Computed values

hexagonal GaS, isolated sheet, thickness of 2 layers / HSE06@PBE / IP: 6.46 eV [measured: GaS (P63/mmc): ionisation energy = 6.5 eV]